First-principles data

[MVS] SnZnTe2 (P63mc): calculated Eg^dir = 1.041 eV
[DFT-LDA] Re2NbS3Se3 (P3m1, No. 156): calculated electronic band gap = 0.0 eV